Computed values

Calculations on a sheet of ReW2S3Se3 with DFT-PBE (remark: doubtful) yield a workfunction of 4.0 eV. With DFT-PBE, we obtain for a two-dimensional (2D) nanosheet of FeVS₂Te₂ (remark: doubtful) a workfunction of 4.1 eV. With HSE03, we obtain for a sheet of HfPtZr2Te8 (remark: doubtful: this k-mesh is coarse for a metal) a workfunction of 4.6 eV. Calculations on a sheet of MoReSe4 with DFT-r2SCAN yield a workfunction of 4.5 eV. With DFT-PBEsol, we obtain for a two-dimensional (2D) nanosheet of GaSb₃Te₆ (remark: doubtful) a workfunction of 5.0 eV. Calculations on a two-dimensional (2D) nanosheet of Au₂Te₂Se (on the lattice of Bi2Te2Se) with DFT-PBE yield a workfunction of 4.5 eV. Calculations on a two-dimensional (2D) nanosheet of copper telluride CuTe (+0.5% biaxial strain in its plane) with DFT-PBEsol yield a workfunction of 4.4 eV. Calculations on a two-dimensional (2D) nanosheet of chromium niobium sulfide CrNbS₄ with HSE03 (remark: not the ground state; doubtful: this k-mesh is coarse for a metal) yield a workfunction of 6.3 eV. With RPBE, we obtain for a two-dimensional (2D) nanosheet of zirconium tin selenide ZrSnSe₄ (+2% biaxial strain in its plane) a workfunction of 5.8 eV. Calculations on a two-dimensional (2D) nanosheet of hafnium zirconium tin selenide HfZrSn₂Se₈ (+1.5% biaxial strain in its plane) with rSCAN yield a workfunction of 6.2 eV. Calculations on a two-dimensional (2D) nanosheet of vanadium tin sulfide VSnS₄ (-2% biaxial strain in its plane) with DFT-PBEsol yield a workfunction of 5.8 eV. With DFT-PBE, we obtain for a sheet of NbSeS (remark: doubtful) a workfunction of 5.7 eV. Calculations on a two-dimensional (2D) nanosheet of platinum selenide PtSe (on the lattice of PtTe) with DFT-PBEsol yield a workfunction of 5.2 eV. Calculations on a two-dimensional (2D) nanosheet of niobium molybdenum telluride NbMoTe₄ (+2% biaxial strain in its plane) with DFT-PBEsol yield a workfunction of 5.1 eV. With DFT-PBEsol, we obtain for a sheet of VAsBr (+3% biaxial strain in its plane) (remark: doubtful) a workfunction of 4.2 eV. Calculations on a two-dimensional (2D) nanosheet of niobium sulfide NbS₂ with DFT-r2SCAN yield a workfunction of 6.2 eV. Calculations on a two-dimensional (2D) nanosheet of Ge₂WCrTe₆ (+2.4% biaxial strain in its plane) with PW91 (remark: doubtful) yield a workfunction of 4.6 eV. Calculations on a two-dimensional (2D) nanosheet of GeGa₂Te₄ with DFT-PBE (remark: doubtful) yield a workfunction of 5.1 eV. Calculations on a sheet of HfVS4 with DFT-PBE yield a workfunction of 5.9 eV. Calculations on a two-dimensional (2D) nanosheet of tantalum sulfide TaS₂ with DFT-r2SCAN yield a workfunction of 6.1 eV. Calculations on a two-dimensional (2D) nanosheet of Lu₂CNIBr with DFT-PBEsol (remark: doubtful) yield a workfunction of 4.6 eV. With DFT-HSE06, we obtain for a sheet of SnMoSe3S (remark: doubtful: this k-mesh is coarse for a metal) a workfunction of 5.8 eV. With DFT-PBEsol, we obtain for a two-dimensional (2D) nanosheet of NbWS₂Se₂ (+1% uniaxial strain along a shortest lattice vector) (remark: doubtful) a workfunction of 5.5 eV. With DFT-HSE06, we obtain for a two-dimensional (2D) nanosheet of tin molybdenum sulfide SnMoS₄ (remark: doubtful: this k-mesh is coarse for a metal) a workfunction of 6.1 eV.